Calculated properties

With hybrid DFT (HSE06), we obtain for Cs2CaI4 (I4/mmm) a calculated band gap of 4.78 eV. With hybrid DFT (HSE06), we obtain for tetragonal Ba2LaBO5 (No. 140) a formation energy of -2.81 eV per atom. With r2SCAN+U, we obtain for rhombohedral Ba2NiNbO6 (No. 160) (remark: the magnetic order is undecided) a magnetic moment of 0.10 μB per atom. Calculations on tetragonal Ca8Pa7TeF48 (No. 107) with DFT (r2SCAN) yield a volume of 21.9 Å³ per atom. With r2SCAN+rVV10, we obtain for triclinic CrSn2O4(PO4)2 (No. 2) a density of 3.78 g/cm³, an energy above competing phases of 7 meV/atom and a cohesive energy of 5.13 eV/atom. With DFT (r2SCAN), we obtain for orthorhombic Zr4Mn3Fe2Ni2Ru (No. 38) a density of 7.88 g/cm³, an energy above competing phases of 100 meV/atom, a cohesive energy of 5.02 eV/atom and a states at Fermi level of 0.82 per eV per atom. With DFT (r2SCAN), we obtain for fluorite-type CoSi2 a shear modulus of 80 GPa and a Young's modulus of 211 GPa. As measured, CoSi2 (Fm-3m) has a Young's modulus of 160 GPa. With r2SCAN+rVV10, we obtain for orthorhombic CdAl2SiP4(120) surface (No. 31) a surface energy of 0.95 J/m². Calculations on monoclinic Ag2HgSiSe2S2 (No. 5) with DFT (r2SCAN) yield a density of 5.80 g/cm³, an energy above competing phases of 37 meV/atom and a cohesive energy of 3.09 eV/atom. Calculations on monoclinic BaCaY2F10 (No. 9) with r2SCAN+rVV10 yield a volume of 13.6 Å³ per atom. Calculations on orthorhombic ScTaC (No. 74) with DFT (r2SCAN) yield a shear modulus of 73 GPa and a Young's modulus of 186 GPa. Calculations on the (101) surface of MnFe6Co4Al (P4/nmm) with DFT (r2SCAN) yield a work function of 4.39 eV. Calculations on monoclinic Sn3SiO5 (No. 4) with DFT (r2SCAN) yield a density of 5.40 g/cm³, an energy above competing phases of 91 meV/atom and a cohesive energy of 5.03 eV/atom. Calculations on triclinic Cs2Rb3Sr2Ta2O8F3 (No. 2) with DFT (r2SCAN) yield a formation energy of -2.92 eV per atom. With r2SCAN, with faces that a learned potential relaxed and DFT didn't, we obtain for triclinic AlVMoO7 (No. 2) a formation energy of a 5 nm particle, from slabs that a learned potential relaxed and DFT didn't of -2.483 eV per atom. Calculations on monoclinic B5C2N5 (No. 13) with DFT (r2SCAN) yield a density of 2.17 g/cm³, an energy above competing phases of 61 meV/atom and a cohesive energy of 6.93 eV/atom. With DFT (r2SCAN), we obtain for scheelite-type LuVO4 (I41/a) a shear modulus of 67 GPa and a Young's modulus of 177 GPa. Calculations on rhombohedral Ru4Pt3 (No. 166) with DFT (r2SCAN) yield a volume of 14.3 Å³ per atom. With hybrid DFT (HSE06), we obtain for tetragonal ordered Hf0.25Zr0.75O2 (No. 121) a calculated band gap of 5.83 eV. With DFT (r2SCAN), we obtain for hexagonal ScMgNb2Al3 (No. 187) a volume of 17.9 Å³ per atom. With r2SCAN+rVV10, we obtain for orthorhombic CuAlS2 (No. 33) a shear modulus of 37 GPa and a Young's modulus of 98 GPa. Calculations on rhombohedral Li3Y4AgSe2S6 (No. 166) with DFT (r2SCAN) yield a volume of 21.4 Å³ per atom. Calculations on GaAlSb2 (R3m) with DD-r2SCANH with spin-orbit coupling yield a calculated band gap of 0.83 eV. With r2SCAN+rVV10, we obtain for K2ZnO2 (Ibam) a bulk modulus of 55 GPa. With DFT (r2SCAN), we obtain for hexagonal Ti10Hg7N6(0001) surface (No. 187) a surface energy of 0.34 J/m². Calculations on cubic Sr6ZrO8 (No. 225) with DFT (r2SCAN) yield a volume of 17.4 Å³ per atom. Calculations on cubic Si4CS6(110) surface (No. 216) with r2SCAN+rVV10 yield an ionization energy of 5.40 eV. With DFT (r2SCAN), we obtain for CsPt2Si2 (I4/mmm) a density of 7.70 g/cm³, an energy above competing phases of 85 meV/atom, a cohesive energy of 4.81 eV/atom and a states at Fermi level of 0.53 per eV per atom. Calculations on the (110) surface of HfRuIrIn (F-43m) with DFT (PBEsol) yield a surface energy of 2.16 J/m². Calculations on the (10-1) surface of BiGe3Te4 (Pm) with optB86b-vdW yield a surface energy of 0.35 J/m². Calculations on tetragonal SrAl2Te4 (No. 97) with the study of doping limits (r2SCAN+rVV10, against HSE06's band edges) yield a p-type doping limit above the valence-band top of 0.31 eV and a n-type doping limit below the conduction-band bottom of 0.19 eV. Calculations on Ag15Cd4O20 (P4/m) with DFT (r2SCAN) yield a calculated band gap of 0.00 eV.